compound & space group & functional & result \\
\hline
TlCaI$_{3}$ & #63 & r²SCAN+rVV10 & calculated density 5.33 g cm⁻³; decomposition energy ΔE$_{d}$ (compound minus competing phases) -2 meV atom⁻¹; energy of cohesion 3.19 eV atom⁻¹ \\
BaSrPdBi & #216 & r²SCAN+rVV10 & calculated density 7.03 g cm⁻³; decomposition energy ΔE$_{d}$ (compound minus competing phases) 247 meV atom⁻¹; energy of cohesion 3.51 eV atom⁻¹; DOS(E$_{F}$) 0.30 per eV per atom \\
CaCu$_{2}$O$_{4}$ & #141 & DFT-r2SCAN & calculated density 4.41 g cm⁻³; decomposition energy ΔE$_{d}$ (compound minus competing phases) 66 meV atom⁻¹; energy of cohesion 4.47 eV atom⁻¹ \\
ZrIr$_{3}$Pt$_{2}$Al$_{2}$ & #123 & DFT-r2SCAN & calculated density 15.64 g cm⁻³; decomposition energy ΔE$_{d}$ (compound minus competing phases) 22 meV atom⁻¹; energy of cohesion 6.70 eV atom⁻¹; DOS(E$_{F}$) 0.37 per eV per atom \\
NaLa & P-3m1 & DFT-r2SCAN & calculated density 3.59 g cm⁻³; energy of cohesion 2.48 eV atom⁻¹ \\
zirconium monochloride (ZrCl) & #166 & vdW-DF-cx & calculated density 4.71 g cm⁻³; DOS(E$_{F}$) 0.28 per eV per atom \\
KZnSb & #194 & DFT-PBE & calculated density 3.87 g cm⁻³; decomposition energy ΔE$_{d}$ (compound minus competing phases) -93 meV atom⁻¹; energy of cohesion 1.97 eV atom⁻¹ \\
NiAsP & #198 & DFT-r2SCAN & calculated density 6.24 g cm⁻³; decomposition energy ΔE$_{d}$ (compound minus competing phases) 32 meV atom⁻¹; energy of cohesion 3.96 eV atom⁻¹; DOS(E$_{F}$) 0.14 per eV per atom \\